[PBEsol] pristine Mo(110) slab, band of the antisymmetric stretch of H bonded to Mo and Si (mixed with the symmetric stretch of H bonded to Mo and Si; 2 modes per cell) at the reacting site after the step SiH4 → SiH3* + H*, 1.1 nm² cell (remark: not checked against measurements; the product may have lower forms): infrared intensity per cell for polarization perpendicular to the surface = 1.3 km/mol
[rev-vdW-DF2] H-terminated Si(100)-(2×1) (one H per dimer atom), band of the Si-Cl stretch of Cl bonded to Si (one mode per cell) at the reacting site after the step Si-H* + HfCl4 → Si-Cl* + HfHCl3, 1.2 nm² cell (remark: not checked against measurements; the product may have lower forms): infrared intensity per cell for polarization perpendicular to the surface = 24 km/mol
[PBEsol] AlN(10-10), with one OH on each top Al and one H on each top N, band of the O-H stretch of weakly hydrogen-bonded OH bonded to Al (4 modes per cell) at the reacting site before the step O-H* + MoO2Cl2 → O-MoO2Cl* + HCl, 0.9 nm² cell (remark: not checked against measurements): infrared intensity per cell for polarization perpendicular to the surface = 49 km/mol
[PBEsol] β-Si3N4(0001) surface terminated with 6.0 NH2 and 6.0 NH per nm², band of the Si-N stretch of NH2 bonded to Si (3 modes per cell) at the reacting site before the step N-H* + Si(nPr)(OMe)3 → N-Si(nPr)(OMe)2* + MeOH, 1.5 nm² cell (remark: not checked against measurements): infrared intensity per cell for polarization perpendicular to the surface = 54 km/mol
[r²SCAN+rVV10] GaAs(110) passivated with one OH group on every outermost Ga and one H atom on every outermost As, band of the O-H stretch of OH bonded to Ga (4 modes per cell) at the reacting site before the step O-H* + SiMe3(NMe2) → O-SiMe3* + HNMe2, 1.4 nm² cell (remark: not checked against measurements): infrared intensity per cell for polarization perpendicular to the surface = 40 km/mol
[r²SCAN+rVV10] hydroxylated alpha-Al2O3 (0001) carrying 15.3 × 10¹⁴ bridging OH/cm², band of the skeletal bend at CH bonded to two C and Ru (mixed with the antisymmetric Ru-C stretch of CH bonded to two C and Ru; one mode per cell) at the reacting site after the step O-H* + Ru(EtCp)2 → O-Ru(EtCp)* + EtCpH, 1.4 nm² cell (remark: not checked against measurements; the product may have lower forms): infrared intensity per cell for polarization perpendicular to the surface = 3.2 km/mol
[PBEsol] α-cristobalite SiO2(101) with 4.9 single silanols per nm², band of the O-H stretch of weakly hydrogen-bonded OH bonded to Si (the higher in wavenumber of 2 such; 3 modes per cell) at the reacting site before the step O-H* + HfBr4 → O-HfBr3* + HBr, 1.6 nm² cell (remark: not checked against measurements; rough, from few k-points): absolute IR intensity A per cell (E ∥ surface, both directions summed) = 1200 km/mol
[r²SCAN+rVV10] Si0.5Ge0.5(100)-(2×1) at 1 ML H coverage (one H on each dimer atom), band of the Ge-H stretch of GeH bonded to three Si (one mode per cell) at the reacting site after the step Si-H* + Hf(NEtMe)4 → Si-Hf(NEtMe)3* + HNEtMe, 1.2 nm² cell (remark: not checked against measurements; one random arrangement of the alloy; the product may have lower forms): infrared intensity per cell for polarization perpendicular to the surface = 18 km/mol
[PBEsol] InGaZnO4 (amorphous, surface OH: 6.9 nm⁻²), band of the bend of OH bonded to Ga and In (the higher in wavenumber of 2 such; one mode per cell) at the reacting site before the step O-H* + Si(OEt)4 → O-Si(OEt)3* + EtOH, 1.2 nm² cell (remark: not checked against measurements; one small patch, and a learned potential made the glass): infrared intensity per cell for polarization perpendicular to the surface = 6.8 km/mol
[PBEsol] clean Si0.75Ge0.25(001)-2×1 slab, band of the rock of SiH2 bonded to two Si (mixed with the wag of H bonded to two Si; motion of the slab's own bonds; the higher in wavenumber of 2 such; one mode per cell) at the reacting site after the step Si2H6(g) → Si2H5* + H* (at the two atoms of one dimer (bare Si and bare Si)), 2.4 nm² cell (remark: not checked against measurements; the product may have lower forms): infrared intensity per cell for polarization perpendicular to the surface = 1.5 km/mol
[rev-vdW-DF2] otherwise H-passivated (110) surface of Ge, band of the Ge-H stretch of GeH bonded to three Ge (one mode per cell) beside the reacting site before the step SiH4(g) → SiH3* + H* (at two bonded surface atoms (bare Ge and bare Ge)), 1.4 nm² cell (remark: not checked against measurements): infrared intensity per cell for polarization perpendicular to the surface = 15 km/mol
[PBEsol] bare Ir(111), band of the antisymmetric Mo-F stretch of F bonded to Mo (the lower in wavenumber of 2 such; one mode per cell) at the reacting site after the step MoF6 → MoF5* + F*, 1.0 nm² cell (remark: not checked against measurements; the product may have lower forms): infrared intensity per cell for polarization perpendicular to the surface = 0.1 km/mol
[PBEsol] hydroxylated (001) face of monoclinic-phase HfO2 with bridge-bonded OH at an areal density of 7.6 nm⁻², band of the O-H stretch of hydrogen-bonded OH bonded to two Hf (one mode per cell) at the reacting site before the step O-H* + O-MoO2Cl* → (O)2MoO2* + HCl (earlier: MoO2Cl2 binds at O-H and loses Cl as HCl), 1.1 nm² cell (remark: not checked against measurements): infrared intensity per cell for polarization perpendicular to the surface = 2.4 km/mol
[r²SCAN+rVV10] pristine Cu(111) slab, band of the bend of CH bonded to two C and Ru (the 2nd highest in wavenumber of 6 such; one mode per cell) at the reacting site after the step RuCp2 → Ru(C5H5)* + C5H5*, 0.9 nm² cell (remark: not checked against measurements; the product may have lower forms): infrared intensity per cell for polarization perpendicular to the surface = 0.0 km/mol
[r²SCAN+rVV10] hydroxylated (111) facet of bixbyite-structured In2O3 with 3.4 bridged OH groups/nm², band of the rock of CH3 bonded to Si (mixed with the antisymmetric Si-C stretch of CH3 bonded to Si; the 3rd highest in wavenumber of 3 such; 2 modes per cell) at the reacting site after the step O-H* + SiMe3(NMe2) → O-SiMe3* + HNMe2, 1.8 nm² cell (remark: not checked against measurements; noisy force constants; the product may have lower forms): infrared intensity per cell for polarization perpendicular to the surface = 0.4 km/mol
[PBEsol] hydroxylated (001) face of monoclinic-phase ZrO2 with bridge-bonded OH at an areal density of 7.5 nm⁻², band of the O-H stretch of weakly hydrogen-bonded OH bonded to two Zr (one mode per cell) at the reacting site after the step O-H* + MoO2Cl2 → O-MoO2Cl* + HCl, 1.1 nm² cell (remark: not checked against measurements; the product may have lower forms): infrared intensity per cell for polarization perpendicular to the surface = 43 km/mol
[PBEsol] pristine Ru(0001) slab, band of the Si-H stretch of SiH bonded to three Ru (one mode per cell) at the reacting site before the step SiH3* → SiH2* + H* (earlier: SiH4 dissociates at its bond to H), 1.0 nm² cell (remark: not checked against measurements; other bonds also changed, which the equation doesn't show): infrared intensity per cell for polarization perpendicular to the surface = 24 km/mol
[rev-vdW-DF2] β-Ga2O3(010) with no adsorbed species, band of the Hf-O stretch of O bonded to Ga and Hf (mixed with the Ga-O stretch of O bonded to Ga and Hf; one mode per cell) at the reacting site after the step HfCl4 → HfCl3* + Cl*, 1.4 nm² cell (remark: not checked against measurements; other bonds also changed, which the equation doesn't show; the product may have lower forms): infrared intensity per cell for polarization perpendicular to the surface = 70 km/mol